First-principles data

- monoclinic In2AlGaPAs3 (Cm, #8): WC (remark: doubtful: it includes the strain energy of another functional's geometry) mixing energy relative to In2Al2PAs3 and In2Ga2PAs3 in the Fmm2 structure 1.228 meV per atom